At the HISS level, a (11-20) film of MgZn3Te4 (about 11 Å thick, with S for the outermost Te) shows a calculated min. direct gap of 3.293 eV.